{"formula": "MnP-type PdGe (001)", "case": "film thickness 6.3 Å", "xc": "DFT (PBEsol)", "theoretical bandgap [eV]": 0.00}
{"formula": "Ru3Rh4", "sg": "C2/m", "case": "(100) surface, 13.4 Å film", "xc": "DFT (PBEsol)", "theoretical bandgap [eV]": 0.00}
{"formula": "In3PAs2", "sg": "Imm2", "xc": "PET-OMAD-S (machine-learned potential)", "V/N [Å^3/atom]": 27.3}
{"formula": "MgZnSi2O6", "sg": "R3", "xc": "MACE-MPA-0 (machine-learned potential)", "V/N [Å^3/atom]": 9.2}
{"formula": "ordered MnSi0.5Ge0.5 (100)", "sg": "P21", "case": "film thickness 9.1 Å", "xc": "DFT (PBEsol)", "D(E) averaged from about 0.2 eV below to about 0.2 eV above EF [states/eV per atom]": 0.609, "near-EF spin polarization [%]": -23.47, "highest spin moment of any atom [μ_B]": 2.716}
{"formula": "TiNbO4 (010)", "sg": "Cmmm", "case": "film thickness 3.4 Å", "xc": "vdW-DF-C09", "surface energy [J m-2]": 1.43}
{"formula": "GaAl2As3 (11-20)", "sg": "P3m1", "case": "film thickness 4.0 Å", "xc": "PBE0@PBE", "theoretical minimum direct band gap [eV]": 3.368}
{"formula": "MgZnIn4O8", "sg": "F-43m", "xc": "DFT-LDA", "remark": "doubtful", "hole conductivity effective mass (directional harmonic mean) [m_e]": 1.722}